Computed values

Formula; Case; Method; Remark; Result
reaction (CH3)2NNH2* → N(CH3)2* + NH2* on Ir(111) precovered with 2.5 Me-amd per nm²; 1.61 nm² cell, Me-amd: N,N'-dimethylacetamidinate; rev-vdW-DF2; this method missed its lab check on clean surfaces' barriers; reaction barrier measured from the adsorbed reactant 0.21 eV
reaction Mo(CH2CHCH2)Cp(CO)2* → Mo(CH2CHCH2)(CO)2* + (Cp)* on Mo(321) precovered with 1.8 (Cp) per nm²; 1.67 nm² of surface per periodic cell; RPBE//rev-vdW-DF2; "an adsorbate's ring lies on the surface, and has nearly left its metal; it may split as it lands; the barrier may be far too high, as the path may not begin at the reactant's lowest pose; a lower path, on which other bonds change too, may exist; only an estimate, as no saddle converged"; reaction barrier measured from the adsorbed reactant 4.76 eV
the reaction Ru(Me-amd)2(CO)2* → Ru(Me-amd)2(CO)* + CO* on Ru(10-15) precovered with 1.8 Me-amd per nm²; 1.69 nm² cell, Me-amd: N,N'-dimethylacetamidinate; r2SCAN+rVV10//rev-vdW-DF2; the same calculation in rev-vdW-DF2 missed its lab check on clean surfaces' barriers; reaction barrier measured from the adsorbed reactant 0.60 eV
the reaction Rh(CH2CHCHCH2)(Cp)* → Rh(Cp)* + CH2CHCHCH2* on Rh(211) precovered with 7.3 CO per nm²; 1.78 nm² cell; rev-vdW-DF2; "this method missed its lab check on clean surfaces' barriers; the saddle has no imaginary mode on a rigid slab; a lower path may have been missed"; "reaction barrier measured from the adsorbed reactant 0.14 eV; apparent activation barrier, referenced to the gas-phase reactant -2.97 eV"
reaction Al(Me-amd)Cl* → Al(Me-amd)* + Cl* on Al/Cu-terminated θ-CuAl2(101); Me-amd: N,N'-dimethylacetamidinate; RPBE//rev-vdW-DF2; the top lies below the separated reactants or products; reaction barrier measured from the adsorbed reactant 0.01 eV
CH3CH(CH3)NH2* → CH3CH(CH3)NH* + H* on the Al-terminated Ni2Al3(10-11) surface; -; optB88-vdW//rev-vdW-DF2; the same calculation in rev-vdW-DF2 missed its lab check; "reaction barrier measured from the adsorbed reactant 0.76 eV; apparent activation barrier, referenced to the gas-phase reactant -0.64 eV"
dissociation of adsorbed cyclo[CH2CH2CH2CH2CHCH] into adsorbed cyclo[CH2CH2CH2CHCHCH] and adsorbed H on the Si/Ti-terminated C54-TiSi2(131) slab (axis convention a < b < c); -; optB88-vdW//rev-vdW-DF2; the same calculation in rev-vdW-DF2 missed its lab check; "reaction barrier measured from the adsorbed reactant 0.41 eV; apparent activation barrier, referenced to the gas-phase reactant -0.76 eV"
surface reaction Al(CH3CH(CH2)CH3)(CH2CHCH2)(ads) → Al(CH2CHCH2)(ads) + CH3CH(CH2)CH3(ads) on the Al termination of NiAl(100); -; RPBE//rev-vdW-DF2; -; reaction barrier measured from the adsorbed reactant 1.39 eV
surface dissociation step N(CH3)2* + * → CH3NCH2* + H* on Al/Ru-terminated RuAl(110); -; optB88-vdW//rev-vdW-DF2; the same calculation in rev-vdW-DF2 missed its lab check; reaction barrier measured from the adsorbed reactant 0.36 eV
reaction SiCl4* → SiCl3* + Cl* on Si-terminated PtSi(011) (axes b < a < c) precovered with 3.8 CH3 per nm²; 1.58 nm² of surface per periodic cell; optB88-vdW//rev-vdW-DF2; "the same calculation in rev-vdW-DF2 missed its lab check on clean surfaces' barriers; the saddle is mainly another motion than the bond's breaking"; "reaction barrier measured from the adsorbed reactant 0.43 eV; apparent activation barrier, referenced to the gas-phase reactant -0.16 eV"
the reaction Al(iPr-amd)Cl* → Al(iPr-amd)* + Cl* on Al/Cu-terminated η2-CuAl(001) (axes b < c < a); iPr-amd: N,N'-diisopropylacetamidinate; rev-vdW-DF2; this method missed its lab check; reaction barrier measured from the adsorbed reactant 0.98 eV
reaction Ni(iPr-dad)2* → Ni(CH3CH(CH3)NCHCHNC(CH3)CH3)(iPr-dad)* + H* on Ni/Si-terminated NiSi(111) precovered with 1.3 N(CH3)2 per nm²; 1.54 nm² cell, iPr-dad: 1,4-diisopropyl-1,4-diazabutadiene; RPBE//rev-vdW-DF2; the reactant is unbound in this method, so this means little; reaction barrier measured from the adsorbed reactant 1.01 eV
reaction Zr(cyclo[C(CH3)CHCCHCH])* → Zr* + cyclo[C(CH3)CHCCHCH]* on Al-terminated D023-ZrAl3(110); -; rev-vdW-DF2; this method missed its lab check; reaction barrier measured from the adsorbed reactant 2.35 eV
decomposition of Al(C2H5)3* to Al(C2H5)2* + C2H5* on PF3-covered Al/Ir-terminated IrAl(110) at 2.9 PF3/nm²; 1.02 nm² of surface per periodic cell; RPBE//rev-vdW-DF2; "a bond is so stretched that an adsorbate may be little more than its pieces; an adsorbed state may be short-lived; it may split as it lands; the barrier may be far too high, as the path may not begin at the reactant's lowest pose; the saddle has no imaginary mode on a rigid slab; the reactant is unbound in this method, so this means little"; reaction barrier measured from the adsorbed reactant 0.46 eV
reaction Hf(NH2)Cp2Cl2* → Hf(HCl)Cp2(NH)Cl* on Hf/N-terminated HfN(100); -; rev-vdW-DF2; "this method missed its lab check; an adsorbate's ring lies on the surface, and has nearly left its metal; the path's real top is probably higher; only an estimate, as no saddle converged"; reaction barrier measured from the adsorbed reactant 2.59 eV
reaction Si2Cl6* → 2 SiCl3* on Ni-terminated δ-Ni2Si(100) (axes b < a < c) precovered with 1.9 CH2CHCH2 per nm²; 1.05 nm² of surface per periodic cell; r2SCAN+rVV10//rev-vdW-DF2; "the same calculation in rev-vdW-DF2 missed its lab check on clean surfaces' barriers; the barrier may be too high, as the path starts above the reactants' lowest state; the layer rearranges into a higher form than its reference, and a lower one may exist"; "reaction barrier measured from the adsorbed reactant 2.22 eV; apparent activation barrier, referenced to the gas-phase reactant 1.00 eV"
Al(CH3)2Cl(ads) → Al(CH3)2(ads) + Cl(ads) on Al3Ta(110) (Al termination, Al precoverage 17.2 nm⁻²); 1.4 nm² of surface per periodic cell; rev-vdW-DF2; this method missed its lab check on clean surfaces' barriers; "reaction barrier measured from the adsorbed reactant 0.18 eV; reverse activation energy relative to the separately adsorbed products 0.20 eV; apparent activation barrier, referenced to the gas-phase reactant -0.74 eV"
CH3NC(CH3)NCH* → CH3CNCH* + CH3N* on Co/Si-terminated CoSi2(110); -; RPBE//rev-vdW-DF2; -; reaction barrier measured from the adsorbed reactant 1.11 eV
the reaction TiF4* → TiF3* + F* on Al-terminated Al3Ti(110) precovered with 3.6 CH3CH(CH2)CH3 per nm²; 1.4 nm² cell; rev-vdW-DF2; "this method missed its lab check on clean surfaces' barriers; the saddle has no imaginary mode on a rigid slab; the layer rearranges into a higher form than its reference, and a lower one may exist"; "reaction barrier measured from the adsorbed reactant 0.84 eV; apparent activation barrier, referenced to the gas-phase reactant -0.61 eV; transition-state energy relative to that on the clean surface, both referenced to the gas phase 0.71 eV"